According to LAK + Boltzmann transport with a constant mean free path, Heusler SnPd₂Sc (Fm3̄m, No. 225) (crystal structure from r2SCAN) (remark: the same calculation in r2SCAN missed its lab check) has a 295 K Hall concentration (unsigned, from the mean Hall coefficient) of 1.65 ×10²² cm⁻³ and a Hall mobility per nm of mean free path at 295 K of 2.72 cm²/Vs. According to optB88-vdW//rev-vdW-DF2, the bimolecular step Ti(N(CH₃)₂)2Cl₂(ad) + AlI₃(ad) → Ti(N(CH₃)₂)2Cl(ad) + AlClI₃(ad) on the Al-terminated Al₃Ti(110) slab (remark: this method puts whole depositions too far uphill; a bond is so stretched that an adsorbate may be little more than its pieces) has a ΔrE for separately adsorbed species of 0.73 eV. According to DFT-r2SCAN, an O atom (neighbours Zn at 1.98 Å (which has 5 O), Ga at 2.01 Å (5 O), In at 2.18 Å (5 O), In at 2.25 Å (5 O); 2.79 Å from the defect) at an O vacancy (charge +2; the missing O was bonded to 3 In; nearest metals In at 2.3 Å, In at 2.5 Å, In at 2.7 Å, Ga at 3.3 Å and Ga at 3.9 Å) in amorphous multicomponent oxide with In, Ga and Zn cations in a mole ratio of 1:2:1 (remark: not checked against measurements; a learned potential made the glass; without the cell's charged background, about 0.2 eV higher per unit of positive charge; with the core hole its sign may differ) has an O 1s XPS binding energy shift (initial-state approximation) referenced to the mean of all O sites in the defect-free film of 0.52 eV and an initial-state oxygen 1s core-electron binding energy minus that of the same atom without the defect of 0.81 eV. According to transition-state theory on optB88-vdW//r2SCAN+rVV10, the reaction pyridine → C5H4N* + H* (by C-H scission) on bare Mo(110) (1.12 nm² cell, gas at 10 Pa) (remark: r2SCAN+rVV10 missed its lab check on sticking probabilities; assumes that the H is carried off) has a log₁₀ of the net reaction rate per surface site (s⁻¹) at 150 °C, side reactions ignored of 4.4, a log₁₀ of the net reaction rate per surface site (s⁻¹) at 250 °C, side reactions ignored of 4.4, a log₁₀ of the net reaction rate per surface site (s⁻¹) at 350 °C, side reactions ignored of 4.4 and a log₁₀ of the net reaction rate per surface site (s⁻¹) at 450 °C, side reactions ignored of 4.3.